DFT results

Within HSE06, Os(Ti) in tetragonal SrTiO3 (charge +3, spin 1/2, about C1 symmetry, nucleus: O with 1 Os at 1.82 Å, 1 Ti at 2.21 Å and 2 Sr at 2.75 to 2.80 Å, 1.82 Å from the atom with the most spin) (remark: some of the distortion may be the host's own) is found to have a ¹⁷O A-tensor eigenvalue of smallest magnitude of -2.36 MHz, a ¹⁷O principal hyperfine coupling constant (middle by magnitude) of 4.08 MHz, a largest-magnitude principal value of the ¹⁷O hyperfine tensor of 4.59 MHz and a core correction A1c to the ¹⁷O Fermi-contact hyperfine coupling of -4.03 MHz.

The Y(Al)–La(Al) center in α-Al2O3 (R-3c) (charge +1, spin 1/2, about C1 symmetry, nucleus: O with 4 Al at 1.82 to 1.98 Å, 2.76 Å from the atom with the most spin) was studied in HSE06, where its ¹⁷O A-tensor eigenvalue of smallest magnitude equals 0.42 MHz, its ¹⁷O principal hyperfine coupling constant (middle by magnitude) equals 0.46 MHz, its largest-magnitude principal value of the ¹⁷O hyperfine tensor equals -10.6 MHz and its core correction A1c to the ¹⁷O Fermi-contact hyperfine coupling equals 2.88 MHz.